Calculated properties

Compound	Symmetry	Case	Method	Result
Y2RhSbO7	Imma	holes	r2SCAN + spin-orbit coupling	Seebeck coefficient S at T = 300 K and doping concentration 1e+18 cm⁻³ 566 μV/K; Seebeck coefficient S at T = 300 K and doping concentration 1e+19 cm⁻³ 368 μV/K; Seebeck coefficient S at T = 300 K and doping concentration 1e+20 cm⁻³ 182 μV/K; Seebeck coefficient S at T = 300 K and doping concentration 1e+21 cm⁻³ 55 μV/K
Mg$_3$NF$_3$	Pm-3m	electron carriers	r2SCAN + spin-orbit coupling	Seebeck coefficient S at T = 300 K and doping concentration 1e+18 cm⁻³ -379 μV/K; Seebeck coefficient S at T = 300 K and doping concentration 1e+19 cm⁻³ -191 μV/K; Seebeck coefficient S at T = 300 K and doping concentration 1e+20 cm⁻³ -57 μV/K